Y4RhGa3 [Pmm2] | r²SCAN | magnetization: 0.048 T | spin polarisation P(EF): 11 %
Zr5CS5 [C2/m] | r²SCAN (remark: metallic, and in good metals electrons carry most of the heat) | K/G: 1.53 | vl: 6.20 km s⁻¹ | vt: 3.66 km s⁻¹ | average speed of sound: 4.06 km s⁻¹ | Debye temp.: 458 K | minimum lattice thermal conductivity κ_min: 1.1 W/m·K
CsCuInP6O18 [P-1] | r²SCAN | net magnetization: 0.04 μB per atom
Mg6CoO8 [Fm-3m] | r2SCAN+U | ∂Eg/∂p: 7.9 meV/GPa | computed ∂Eg/∂(ln V): -1.22 eV | log-log slope of magnetic moment versus volume: 0.83 | B: 154 GPa
Fe3Rh [P4/mmm] | r²SCAN | ε′(633 nm): -0.41 | imaginary relative permittivity (2nk) at 633 nm: 27
Li4AlTcO6 [C2] | HSE06 | computed Eg (direct): 1.34 eV
YMgGa [P-62m] | r²SCAN | nearest-neighbour Mg–Ga distance: 2.81 Å | nearest-neighbour Y–Ga distance: 3.10 Å
AgAu2Al2 [P-1] | r²SCAN (remark: metallic, and in good metals electrons carry most of the heat) | K/G: 2.96 | vl: 3.84 km s⁻¹ | vt: 1.85 km s⁻¹ | average speed of sound: 2.08 km s⁻¹ | Debye temp.: 242 K | minimum lattice thermal conductivity κ_min: 0.64 W/m·K
Fe2Zn [Cmcm] | r²SCAN | closest Fe–Fe contact distance: 2.45 Å | nearest-neighbour Fe–Zn distance: 2.51 Å
AgCuNpCl6 [P-31c] | r2SCAN+U+rVV10 | Vzz(Ag): -0.91 ×10²¹ V/m² | electric field gradient asymmetry η at the silver nucleus: 0.00 | Vzz(Cu): -0.036 ×10²¹ V/m² | electric field gradient asymmetry η at the copper nucleus: 0.00 | Cu quadrupolar coupling magnitude: 0.190 MHz | highest Cu NQR frequency: 0.095 MHz
Er4NiGa12 [Im-3m] | r²SCAN | average QTAIM charge of Er: 1.44 e | average QTAIM charge of Ni: -0.49 e | average QTAIM charge of Ga: -0.44 e
Na3Ca3OsO8 [R-3m] | r²SCAN | abs(m_spin) on Os (SOC): 0.43 μB | total spin moment (SOC included): 0.94 μB per formula unit